Simulation summary

formula & symmetry & case & theory & heat of formation [eV/atom] \\
\hline
Ag2PbSe3 & Cc & - & r2SCAN+rVV10 & -0.15 \\
InCu5Y12 & Immm, No. 71 & - & r²SCAN & -0.21 \\
Ag2CaSiS4 & I222, No. 23 & - & HSE & -0.92 \\
Ta40Ge24C & Imm2 & no spin & r²SCAN & -0.36 \\